First-principles data

## amorphous InGaZnO4 (a-InGaZnO4), O atom (bonded to 1 In and 2 Ga; 4.00 Å from the defect) at an O vacancy holding two H (charge 0; as two H on metals; the missing O was bonded to 2 In and 1 Zn; nearest metals In at 2.0 Å, In at 2.4 Å, Zn at 3.2 Å, Ga at 3.3 Å and Ga at 3.6 Å)
r2SCAN results
remark: such values missed their lab check; a learned potential made the glass
NQCC C_Q for ¹⁷O: 5.20 MHz
EFG asymmetry parameter η: 0.66